Computed values

Task: estimate the PBE0-D3(BJ)//ωB97X-D3(BJ) result for the gas-phase dissociative ionization e⁻ + Ti(OEt) → Ti + OEt⁺ (rearranged) + 2 e⁻ (remark: not checked against measurements; a ground state's spin is unsure).
Answer: 0 K thermochemical threshold energy 10.50 eV

Task: estimate the r²SCAN-D4//ωB97X-D3(BJ) result for electron-impact ion-pair formation from gas-phase GeH3(OH) yielding GeH3⁺ and OH⁻ (remark: not checked against measurements).
Answer: 0 K thermochemical threshold energy 10.60 eV

Q: What does CCSD(T)//ωB97X-D3(BJ) give for the gas-phase dissociative electron attachment e⁻ + SiMe3(OEt) → SiMe3 + OEt⁻ (remark: not checked against measurements)?
A: The 0 K thermochemical threshold energy is 3.46 eV.

Q: What does r²SCAN-D4//ωB97X-D3(BJ) give for dissociative electron attachment to gas-phase RhF2Cl yielding RhF2⁻ + Cl (remark: not checked against measurements)?
A: The 0 K thermochemical threshold energy is 0.00 eV.

Q: What does PBE0-D3(BJ)//ωB97X-D3(BJ) give for the gas-phase dissociative ionization e⁻ + GaHI2 → GaI2 + H⁺ + 2 e⁻ (remark: not checked against measurements)?
A: The 0 K thermochemical threshold energy is 16.53 eV.

Task: estimate the PBE0-D3(BJ)//ωB97X-D3(BJ) result for gas-phase W(CO)(PH3)⁺ production via e⁻ + W(CO)2(PH3) → W(CO)(PH3)⁺ + CO + 2e⁻ (remark: not checked against measurements).
Answer: 0 K thermochemical threshold energy 9.28 eV

Task: estimate the B2GP-PLYP-D3(BJ)//ωB97X-D3(BJ) result for the gas-phase dissociative ionization e⁻ + NbMe3 → NbMe2 + CH3⁺ + 2 e⁻ (remark: not checked against measurements).
Answer: 0 K thermochemical threshold energy 12.54 eV

Q: What does r²SCAN-D4//ωB97X-D3(BJ) give for electron-impact ion-pair formation from gas-phase SnH3(CF3) yielding SnH3⁺ and CF3⁻ (remark: not checked against measurements)?
A: The 0 K thermochemical threshold energy is 8.83 eV.

Q: What does ωB97M-V//ωB97X-D3(BJ) give for the gas-phase dissociative ionization e⁻ + GaMe2(OEt) → GaMe2 + OEt⁺ (rearranged) + 2 e⁻ (remark: not checked against measurements)?
A: The 0 K thermochemical threshold energy is 10.28 eV.

Task: estimate the r²SCAN-D4//ωB97X-D3(BJ) result for dissociative electron ionisation of an isolated RhF2 molecule giving neutral RhF, F⁺ and 2 outgoing electrons (remark: not checked against measurements; an electronic state is unsure).
Answer: 0 K thermochemical threshold energy 22.14 eV

Q: What does CCSD(T)//ωB97X-D3(BJ) give for the gas-phase dissociative electron attachment e⁻ + BMe2(NEtMe) → BMe(NEtMe) + CH3⁻ (remark: not checked against measurements)?
A: The 0 K thermochemical threshold energy is 4.27 eV.

Task: estimate the B2GP-PLYP-D3(BJ)//ωB97X-D3(BJ) result for dissociative electron attachment to gas-phase CCl2BrI yielding CCl2I⁻ + Br (remark: not checked against measurements).
Answer: 0 K thermochemical threshold energy 0.09 eV

Task: estimate the PBE0-D3(BJ)//ωB97X-D3(BJ) result for the gas-phase dissociative ionization e⁻ + GaMe2Br → GaMeBr⁺ + CH3 + 2 e⁻ (remark: not checked against measurements).
Answer: 0 K thermochemical threshold energy 9.94 eV

Task: estimate the B2GP-PLYP-D3(BJ)//ωB97X-D3(BJ) result for electron-impact ion-pair formation from gas-phase HOI giving I⁺ and OH⁻ (remark: not checked against measurements).
Answer: 0 K thermochemical threshold energy 10.44 eV

Q: What does PBE0-D3(BJ)//ωB97X-D3(BJ) give for electron-impact ion-pair formation from gas-phase InH2(NH3) giving InH(NH3)⁺ and H⁻ (remark: not checked against measurements)?
A: The 0 K thermochemical threshold energy is 7.88 eV.

Q: What does B2GP-PLYP-D3(BJ)//ωB97X-D3(BJ) give for dissociative electron ionisation of an isolated SnOI2 molecule giving neutral SnI2, O⁺ and 2 outgoing electrons (remark: not checked against measurements)?
A: The 0 K thermochemical threshold energy is 16.20 eV.